Within r2SCAN, aluminum replacing platinum (site 3 of 3) in intermetallic La<sub>4</sub>Pt<sub>3</sub>Cu [Pmm2, orthorhombic] (site fraction 1/12) is found to have a density of states within about 0.4 eV of the Fermi level of 0.765 states/eV per atom.

In substituting for Si (next to 4 Ni) in VNiSi [P3m1] (1 in 12) was studied in PET-OMat-S (machine-learned potential), where its substitution energy equals 1.52 eV.

Within rev-vdW-DF2, a neutral native arsenic interstitial in Te<sub>3</sub>As<sub>4</sub> [C2/m, monoclinic] (42-atom supercell, As-rich conditions) is found to have a defect formation energy of 1.78 eV.

Within PBEsol+DMFT, the (001) intermetallic Y<sub>3</sub>Fe<sub>4</sub>Ga<sub>4</sub> surface [I-43m, cubic] (3.6 Å thick film) is found to have a largest lasting moment of a d shell in the paramagnet of 1.762 μB, a largest instantaneous moment of a d shell of 2.325 μB and a mass enhancement of the quasiparticles of 3.819.

A neutral K vacancy in CsKCdSn [Amm2] (32-atom cell) was studied in PBEsol (remark: doubtful: the moment doesn't fit the electron count, so bands are partly filled on this k-mesh), where its net spin moment of the cell equals 0.794 μB and its largest spin moment on one atom equals 0.058 μB.

Niobium replacing zinc in rock-salt ZnO (site fraction 1/16) was studied in MS0, where its substitution energy equals 0.83 eV.

Within r2SCAN+SOC, the (101) intermetallic Zr<sub>4</sub>Ru surface [I4/m, tetragonal] (12.1 Å thick film) is found to have a work function of 3.17 eV.

Within PBEsol, intermetallic TiNb<sub>5</sub>Co<sub>3</sub>Ni<sub>3</sub> [Imm2, orthorhombic] is found to have a density of states within about 0.4 eV of the Fermi level of 1.016 states/eV per atom.

Within r2SCAN+rVV10, the (010) surface of LaCrS3 [Pnma] (3.8 Å film) is found to have an electron affinity of 4.83 eV.

Zinc replacing aluminum (site 2 of 3) in Al<sub>5</sub>InN<sub>4</sub>As<sub>2</sub> [R3, rhombohedral] (site fraction 1/10) was studied in r2SCAN+D3(BJ)-ATM, where its substitution energy equals 2.56 eV.

Within r2SCAN+SOC, the (010) AuBaSbTe<sub>3</sub> surface [P2<sub>1</sub>/m, monoclinic] (11.1 Å thick film) (remark: doubtful: it includes the strain energy of another functional's geometry) is found to have a surface energy of 0.32 J/m2.

A 2D form of Ge<sub>3</sub>S<sub>2</sub>I<sub>2</sub> [C2/m, monoclinic] (thickness of 2 layers) was studied in HSE06, where its electron affinity equals 3.94 eV.